DFT results

We ran HSE06 on r2SCAN+rVV10 geometries on a free-standing (112)-oriented anatase TiO2 film (I41/amd, 2 cation layers thick) (nothing adsorbed on either face) (remark: not checked against measurements; these methods wrongly put other TiO2 phases below rutile) and found that its total energy of the uncleaved crystal relative to that of bulk rutile (space group P42/mnm) is -91.7 meV per cation.